| compound | space group | system | method | result | measured |
|---|---|---|---|---|---|
| AgGaS2 | P-4m2 | - | HSE06 | calculated band gap 1.78 eV | AgGaS2 (I-42d): band gap = 2.7 eV (300 K, thermal gap) |
| AcSCl | F-43m, #216 | - | r2SCAN | formation energy -2.68 eV per atom | - |
| Lu2TeO6 | P21212 | - | HSE06 | net magnetic moment 0.00 μB per atom | - |
| CsVMo2O8 | P-3m1, #164 | - | r2SCAN | density 3.71 g/cm³; cohesive energy 5.59 eV/atom | - |
| CaMg2Sb2 | P-3m1 | - | HSE06 | calculated band gap 1.32 eV | - |
| K2GdCuMo2O10 | P-1, #2 | - | r2SCAN | formation energy -2.24 eV per atom | - |
| SrRu2As2 | I4/mmm, #139 | - | r2SCAN | shear modulus 43 GPa; Young's modulus 109 GPa | - |
| LuIr3B2 | P6/mmm | no spin | r2SCAN | bulk modulus 271 GPa | - |
| NaOsSiO5 | C2/c | - | r2SCAN | volume 11.5 Å³ per atom | - |
| Li3B2Cl9 | P21 | - | r2SCAN | net magnetic moment 0.00 μB per atom | - |
| Cs2CaMgF6 | Fm-3m, #225 | - | r²SCAN+rVV10 | volume 16.0 Å³ per atom | - |
| monoclinic wolframite-type CuWO4 | P2/c | - | r2SCAN | density 7.94 g/cm³; energy above competing phases 13 meV/atom; cohesive energy 5.65 eV/atom | CuWO4 (P-1): density = 7.5 g/cm³ (298 K) |
| Lu(OH)Cl2 | P2_1/m, #11 | start: r²SCAN | G0W0@r²SCAN | least direct gap by G0W0 from r2SCAN 7.76 eV; excess of the least direct gap over the band gap by G0W0 from r2SCAN 0.12 eV | - |
| VMnCo2 | Fm-3m, #225 | - | r2SCAN | bulk modulus 189 GPa | - |
| Si2OF6 | R-3, #148 | - | HSE06 | calculated band gap 9.43 eV | - |
| MgAl2O(BO3)2 | R-3c | - | HSE06 | calculated band gap 6.81 eV | - |
| BeGeN2 | Pna2_1, #33 | - | r²SCAN, quasi-harmonic to first order | mean linear thermal expansion at 300 K by r2SCAN 4.1 10⁻⁶/K; mean linear thermal expansion from 300 to 1000 K by r2SCAN 6.4 10⁻⁶/K; mean Grüneisen parameter at 300 K by r2SCAN 0.95; thermal pressure coefficient at 300 K by r2SCAN 2.50 MPa/K | - |
| Cs3CuBr2F3 | P-1, #2 | - | r2SCAN | calculated least direct gap 1.39 eV | - |
| S2Cl2 | Fdd2, #43 | - | r²SCAN+rVV10 | net magnetic moment 0.00 μB per atom | - |
| Ba2CrO3I | P4/nmm, #129 | - | r²SCAN+rVV10 | bulk modulus 47 GPa | - |
| Ca2SiSe4 | Fddd, #70 | - | HSEsol | calculated band gap 2.85 eV | - |
| Na2In2GeS6 | Fdd2, #43 | - | r²SCAN+rVV10 | net magnetic moment 0.00 μB per atom | - |
| Na2MgCuH6 | Fm-3m, #225 | - | r2SCAN | volume 9.8 Å³ per atom | - |
| NaCoPO4 | Aem2, #39 | - | PBE | largest atomic moment 2.32 μB; magnetisation 0.00 T; lead of parallel spins over the best other order -19 meV per magnetic atom | - |
| quartz-type GaPO4 | - | - | r2SCAN | formation energy -2.31 eV per atom | formation enthalpy = -1413 kJ/mol, or -2.441 eV/atom (trigonal) |
| Pd9In | Amm2, #38 | - | PBE | net magnetic moment 0.00 μB per atom | - |
| Tl3CrMoCl9 | R3m, #160 | - | r2SCAN | formation energy -1.32 eV per atom | - |
| CsAuAs2 | R-3, #148 | - | r2SCAN | density 5.68 g/cm³; energy above competing phases 5 meV/atom; cohesive energy 2.91 eV/atom | - |
| CaPb2Te3 | R-3c, #167 | - | r²SCAN+rVV10 | formation energy -0.92 eV per atom | - |
| Mn2OCl2 | Fdd2 | - | r2SCAN | energy above competing phases 57 meV/atom | - |
| Cs2KScBr6 | Fm-3m, #225 | - | the RPA on the volume (on PBEsol's orbitals) | volume by the RPA 36.89 Å³ per atom | - |
| ordered SrCd0.5Zn1.5 | Imm2, #44 | - | r2SCAN | volume 26.6 Å³ per atom | - |